{"formula": "gaseous Si(tBu)F2", "case": "name: (tert-butyl)difluorosilicon", "xc": "B2GP-PLYP-D3(BJ)//ωB97X-D3(BJ)", "adiabatic electron affinity [eV]": 1.64}